Computed values

crystal  system  theory  remark  result
reaction RhCl3* + AlCl2* → AlCl3* + RhCl2* on the Al/Rh-terminated RhAl(110) surface  -  harmonic transition-state theory on optB88-vdW//rev-vdW-DF2  the same calculation in rev-vdW-DF2 missed its lab check on barriers; the path may rise further; only an estimate, as no saddle converged  200 °C forward rate constant per site at unit coverages, log10(k/s⁻¹) 8.1; 300 °C forward rate constant per site at unit coverages, log10(k/s⁻¹) 8.8; 400 °C forward rate constant per site at unit coverages, log10(k/s⁻¹) 9.3; log10 of the site-normalized backward rate constant in s⁻¹ at unit coverages, 300 °C 2.5
reaction ZrBr3* → ZrBr2* + Br* on Si-terminated ZrSi2(021) (axes c < a < b)  -  harmonic transition-state theory on rev-vdW-DF2  this method missed its lab check on barriers  decadic logarithm of the forward rate coefficient in s⁻¹ at 200 °C 5.6; decadic logarithm of the forward rate coefficient in s⁻¹ at 300 °C 6.9; decadic logarithm of the forward rate coefficient in s⁻¹ at 400 °C 7.8; log10 of the site-normalized backward rate constant in s⁻¹ at unit coverages, 300 °C 6.3
the reaction MoO(HCl)(NH)Cl* → MoO(NH)Cl* + HCl* on Mo/N-terminated β-Mo2N(001)  -  harmonic transition-state theory on rev-vdW-DF2  this method missed its lab check on barriers  decadic logarithm of the forward rate coefficient in s⁻¹ at 200 °C 11.1; decadic logarithm of the forward rate coefficient in s⁻¹ at 300 °C 11.5; decadic logarithm of the forward rate coefficient in s⁻¹ at 400 °C 11.7; log10 of the site-normalized backward rate constant in s⁻¹ at unit coverages, 300 °C 10.3
dissociation of adsorbed AlH(N(CH$_{3}$)$_{2}$) into adsorbed AlH and adsorbed N(CH$_{3}$)$_{2}$ on W(110)  -  harmonic transition-state theory on optB88-vdW//rev-vdW-DF2  the same calculation in rev-vdW-DF2 missed its lab check on barriers  decadic logarithm of the forward rate coefficient in s⁻¹ at 200 °C 6.7; decadic logarithm of the forward rate coefficient in s⁻¹ at 300 °C 7.9; decadic logarithm of the forward rate coefficient in s⁻¹ at 400 °C 8.7; log10 of the site-normalized backward rate constant in s⁻¹ at unit coverages, 300 °C 7.4
elementary step *CH$_{3}$NH → *CH$_{3}$N + *H on the Si/Ti-terminated (131) facet of TiSi$_{2}$ (C54 structure, a < b < c)  -  harmonic transition-state theory on RPBE//rev-vdW-DF2  -  decadic logarithm of the forward rate coefficient in s⁻¹ at 200 °C 2.3; decadic logarithm of the forward rate coefficient in s⁻¹ at 300 °C 4.2; decadic logarithm of the forward rate coefficient in s⁻¹ at 400 °C 5.6; log10 of the site-normalized backward rate constant in s⁻¹ at unit coverages, 300 °C 0.3
*Ru(C$_{2}$H$_{5}$)Cl(CO)$_{3}$ → *RuCl(CO)$_{3}$ + *C$_{2}$H$_{5}$ on the Al-terminated (100) facet of RuAl  -  harmonic transition-state theory on r2SCAN+rVV10//rev-vdW-DF2  the same calculation in rev-vdW-DF2 missed its lab check on barriers  decadic logarithm of the forward rate coefficient in s⁻¹ at 200 °C 8.0; decadic logarithm of the forward rate coefficient in s⁻¹ at 300 °C 9.0; decadic logarithm of the forward rate coefficient in s⁻¹ at 400 °C 9.7; log10 of the site-normalized backward rate constant in s⁻¹ at unit coverages, 300 °C 1.3
surface reaction SiH$_{3}$CH$_{3}$* → CH$_{3}$* + SiH$_{3}$* on the Si termination of TiSi(210) indexed with b < c < a  -  harmonic transition-state theory on rev-vdW-DF2  this method missed its lab check on barriers  decadic logarithm of the forward rate coefficient in s⁻¹ at 200 °C 0.8; decadic logarithm of the forward rate coefficient in s⁻¹ at 300 °C 2.8; decadic logarithm of the forward rate coefficient in s⁻¹ at 400 °C 4.3; log10 of the site-normalized backward rate constant in s⁻¹ at unit coverages, 300 °C 6.4; log10 of the reactive uptake coefficient per gas-surface collision at T = 300 °C -3.9
dissociation of SiClN(C(CH$_{3}$)(NCH(CH$_{3}$)$_{2}$))(CH(CH$_{3}$)$_{2}$)* into iPr-amd* and SiCl* on Ni-terminated δ-Ni$_{2}$Si(100) (b < a < c setting)  iPr-amd: N,N'-diisopropylacetamidinate  harmonic transition-state theory on r2SCAN+rVV10//rev-vdW-DF2  the same calculation in rev-vdW-DF2 missed its lab check on barriers  decadic logarithm of the forward rate coefficient in s⁻¹ at 200 °C 3.7; decadic logarithm of the forward rate coefficient in s⁻¹ at 300 °C 5.2; decadic logarithm of the forward rate coefficient in s⁻¹ at 400 °C 6.3; log10 of the site-normalized backward rate constant in s⁻¹ at unit coverages, 300 °C 7.8